crystal, case, theory, remark, result
P63mc phase of GaN incorporating 2.7×10²¹ Zr atoms per cm³ in place of 6.25% of its Ga atoms, "periodic dopants in the neutral charge state, lattice vectors of the r2SCAN-relaxed undoped host", r²SCAN, "the same calculation in HSE06 missed its lab check; dopant states pin the Fermi level, so the carrier count is an estimate", change from spin-orbit coupling in the optical effective mass (undoped host with as many electrons in rigid bands) 0.0 %
ZnSe (F-43m) with As on 6.25% of the Se sites (1.4×10²¹ cm⁻³), "periodic array of neutral dopants, at the undoped r2SCAN lattice", r²SCAN, the same calculation in HSE06 missed its lab check, change from spin-orbit coupling in the optical effective mass (undoped host with as many holes in rigid bands) 26 %
rutile-phase GeO₂ (space group P42/mnm) with 1.04% of the O atoms replaced by H (7.5×10²⁰ cm⁻³), "periodic dopants in the neutral charge state, lattice vectors of the r2SCAN-relaxed undoped host", r²SCAN, the same calculation in HSE06 missed its lab check, change from spin-orbit coupling in the optical effective mass (undoped host with as many electrons in rigid bands) 0.0 %